{"compound": "BaWO4", "space_group": "I41/amd", "method": "HSE06 hybrid DFT", "theoretical VBM–CBM gap [eV]": 6.09}
{"compound": "NbS", "space_group": "P6̄m2, #187", "method": "phonons alone in r²SCAN, at 300 K", "electron mean free path λ at 300 K (r2SCAN) [nm]": 4.6}
{"compound": "Ti₂SnC", "space_group": "P6̄m2, #187", "method": "r2SCAN meta-GGA", "cell volume per atom [Å³ per atom]": 14.9}
{"compound": "CsLuCdTe3", "space_group": "Cmcm", "method": "r2SCAN meta-GGA", "E_f [eV per atom]": -1.25}